Computed values

4H-SiC (space group P63mc), vanadium (V, which isn't a vacancy) on Si's site next to interstitial C, 4H polytype, charge +2, spin 1/2, on the quasi-cubic site of Si, about Cs symmetry, nucleus: Si with 4 C at 1.87 to 1.88 Å, 3.27 Å from the atom with the most spin, mean of 2 alike by HSE06 (remark: the isotropic part lacks core polarization) → isotropic ²⁹Si hyperfine coupling a -20.3 MHz, axial ²⁹Si hyperfine coupling b (A∥ = a + 2b) -1.84 MHz
W(110)/w-Ga0.67Sc0.33N(0001)/W(110) capacitor in short circuit, N = 8 cation planes, ordered supercell with zigzag chains of the less abundant cation, bcc W adapted to the film's in-plane lattice, single domain by r²SCAN+rVV10 (remark: not checked against measurements; an interface reacted) → out-of-plane polarization in the film's middle as a share of the bulk's 102 %
titanium disilicide (TiSi2) (space group Cmcm, no. 63), V_Ti–Ar complex, Ar adjacent to 10 Si and 2 Ti, E_f(vacancy) included, reference states: Ar gas for the solute, pure Ti for the removed atom by RPBE on rescaled r²SCAN geometries (remark: not checked against measurements) → solution energy (without zero-point energy) 9.15 eV, solution energy (with zero-point energy from r2SCAN) 9.20 eV
Ir(C2H4)2(acac) adsorbed on Ir(211) precovered with 7.7 CO per nm², 1.82 nm² cell, acac: acetylacetonate by r²SCAN+rVV10//rev-vdW-DF2 (remark: a rough estimate, and no saddle; the path's top lies elsewhere) → energy to press the molecule through the layer, relative to the gas -0.26 eV
O vacancy with added F near the SiO2/Si(001) interface (model 2), at a depth of 0.8 Å in the Si from interface 1 by r2SCAN (remark: one site in one model; the passivant doesn't stay bonded at the defect; not checked against measurements) → binding energy (positive if bound) relative to a free F atom (charge 0 before and after) 4.04 eV
indium zinc oxide (amorphous, 1 In per 2 Zn), O atom (neighbours Zn at 1.95 Å (which has 5 O), Zn at 1.97 Å (4 O), Zn at 2.00 Å (5 O), In at 2.14 Å (6 O); 3.02 Å from the defect) at an O vacancy with one H 2.7 Å away (charge 0; as H on metal; the missing O was bonded to 1 In and 3 Zn; the metals nearest to the vacant site are Zn at 1.8 Å, Zn at 1.9 Å, Zn at 1.9 Å, In at 2.6 Å and In at 2.9 Å) by LAK on r²SCAN geometries (remark: a learned potential made the glass; it may ionize in a larger cell; this form is never the stable one in HSE06) → net s spin on the atom (in its PAW sphere) 0.004 electrons, net p spin on the atom (in its PAW sphere) 0.035 electrons
Al2O3/cation-terminated In0.5Ga0.5As(001), Al atom (bonded to 4 O at 1.75 to 1.79 Å; 1.9 Å from the defect's centre; 3.3 Å into the amorphous Al2O3 from the interface) at an O vacancy (charge 0; 1.7 Å into the amorphous Al2O3 from the interface) in a stack by HSE06 ΔSCF (remark: atoms' shifts narrowly missed their lab check; one small model of the interface; the alloy is an ordered stand-in; includes a wider rearrangement of the stack; its carriers may lie in a trap of the stack's own; the frozen core made Al's shifts 12% off in test molecules) → core-level Al 2p binding-energy shift (relative to the mean line inside the amorphous Al2O3 without the defect) 0.50 eV
amorphous InGaZnO4 (a-InGaZnO4), O atom (bonded to 1 In, 1 Ga and 1 Zn; 3.65 Å from the defect) at an O vacancy holding one H (charge -1; as H on metal; the missing O was bonded to 2 Ga and 1 Zn; nearest metals Ga at 1.4 Å, Zn at 1.9 Å, Ga at 2.3 Å, Ga at 3.0 Å and Zn at 3.4 Å) by r2SCAN (remark: not checked against measurements; a learned potential made the glass; it may ionize in a larger cell; metals trap two of the electrons, and in HSE06 such forms are almost never as stable as charge +1; without the cell's charged background, about 0.2 eV higher per unit of positive charge; with the core hole its sign may differ) → initial-state O 1s binding-energy shift (relative to its element's mean in the defect-free film) -0.30 eV, initial-state O 1s binding-energy shift (relative to the same atom without the defect) -0.12 eV
c-boron nitride, complex of a carbon-on-boron substitution and an oxygen-on-nitrogen substitution, charge 0, C3v symmetry, atom: the defect's C, with 3 N as neighbours by PBEsol at r²SCAN's lattice → single-atom (Einstein) wavenumber (stiffest axis, with all other atoms held, 96-site cell, one k-point) 1042 cm-1
amorphous InGaZnO_x (In/Ga/Zn molar ratio 3/1/2), O atom (bonded to 1 In, 1 Ga and 2 Zn; 3.62 Å from the defect) at an O vacancy (charge +2; the missing O was bonded to 2 In and 1 Zn; nearest metals Zn at 2.2 Å, In at 2.6 Å, In at 2.6 Å, Zn at 2.9 Å and In at 3.1 Å) by LAK on r²SCAN geometries (remark: such values missed their lab check; a learned potential made the glass) → quadrupole coupling C_Q of ¹⁷O 3.21 MHz
palladium monosilicide (PdSi) (space group Pnma, no. 62), unsupported 1.68-nm-thick nanosheet with (100) faces, made, 24 atomic layers thick, terminated on each side by Si 0.97 Å above the next Pd plane before relaxation, current in the [010] direction at 300 K by PBEsol on rescaled r²SCAN geometries (remark: not checked against measurements) → ballistic conductance per width (Fermi level shifted by -0.2 eV) 9.57 G₀/nm, ballistic conductance per width (Fermi level shifted by -0.1 eV) 8.87 G₀/nm, ballistic conductance per width (Fermi level shifted by +0.1 eV) 8.54 G₀/nm, ballistic conductance per width (Fermi level shifted by +0.2 eV) 8.58 G₀/nm
CH2ICH(ads) → CH2CH(ads) + I(ads) on the W(110) surface by optB88-vdW//rev-vdW-DF2 (remark: the same calculation in rev-vdW-DF2 missed its lab check; the saddle is mainly another motion than the bond's breaking) → activation barrier from the adsorbed reactant 0.02 eV
alpha-aluminium oxide (space group R-3c, no. 167), rhenium-on-aluminum substitution, charge +4, atom: Al with 6 O at 1.76 to 2.20 Å, 2.9 Å from the defect by PBEsol ΔSCF on r²SCAN geometries (remark: such values missed their lab check, which had only other elements; less sure, as charge may have moved towards the hole) → core-level Al 2p binding-energy shift (relative to the perfect crystal) 1.99 eV
CHOH on the (211) surface of rhodium precovered with 5.6 chlorine atoms per nm², surface cell area 1.07 nm² by rev-vdW-DF2 (remark: this method missed its lab check on clean surfaces; an adsorbed state may be short-lived) → change in adsorption energy from the clean surface (positive if weaker) 0.41 eV
interstitial F in amorphous In-Ga-Zn oxide (In:Ga:Zn = 1:4:1), at a site where it rests at charge -1 as a fluoride ion, with F bonded to Ga at 1.90 Å, In at 2.19 Å, Fermi level at the conduction band minimum, against ½F2 by HISS (remark: a learned potential made the glass; not checked against measurements; one site in one model; includes a lasting rearrangement of the glass) → formation energy (charge -1) -4.43 eV
zinc on the aluminum site near the interface of a-Al2O3 on a-InGaZn4O7, d = 1.9 Å from interface 2 into a-Al2O3, local coordination 5 × O by HISS (remark: one site in one model; involves a charge at which the stack's own anions bond to each other; not converged with the cell's size; the same calculation in HSE06 missed its lab check) → transition level above valence band of amorphous InGaZn4O7 (+1/-1) 1.48 eV